DFT results

1. [Mg(C6H5O7)(OH)(H2O)2]2- (solvent: water), octahedral, singlet, ligand bound by 1 alcohol OH and 2 carboxyl O, protonated at coordinated alcohol O; ligand, in any protonation state: citrate: ωB97M-V/SMD//B3LYP-D4 with no outer waters intrinsic atomic orbital charge on Mg 1.64 e, intrinsic atomic orbital charge on the citrate ligand -2.82 e, mean intrinsic atomic orbital charge per water ligand 0.04 e, intrinsic atomic orbital charge on the hydroxide ligand -0.90 e, intrinsic atomic orbital charge on the most positive H 0.428 e